Ba3Mg3Sn8 (space group #71) was studied in DFT (r2SCAN), where its volume equals 32.1 Å³ per atom.

La2O2(CN2) (space group #164) was studied in DFT (r2SCAN), where its bulk over shear modulus equals 5.40, its longitudinal sound speed equals 5.12 km/s, its transverse sound speed equals 1.97 km/s, its mean sound speed equals 2.24 km/s, its Debye temperature equals 261 K and its minimum lattice thermal conductivity equals 0.77 W/(m K).